Computed values

At the r²SCAN level, a TbV4Fe8(100) slab in I4/mmm, tetragonal (outermost layer half a plane of V, subsurface Fe and, on the other side, outermost layer half a plane of V, subsurface TbV2Fe2) shows an average surface energy of 2.38 J m⁻² and a mean direction-averaged surface stress (tensile positive) of 0.1 N/m. According to r²SCAN+rVV10, a CsAgBr2(021) slab in Cmcm, orthorhombic (outermost layer Cs, subsurface Br) has a shift of the outer Cs atoms toward the vacuum, relative to the slab midplane of -0.38 Å. At the HSE06 level, La on Ca's site in dolomite CaMg(CO3)2 in R-3 (remark: further charges may be stable) shows a (−1/+1) transition level above the valence band of 5.74 eV and a (−1/+1) transition level below the conduction band of 1.47 eV. At the r²SCAN level, the (100) surface of Fe3Ge in Fm-3m (ending in half a plane of Fe over FeGe) shows a workfunction of 4.21 eV.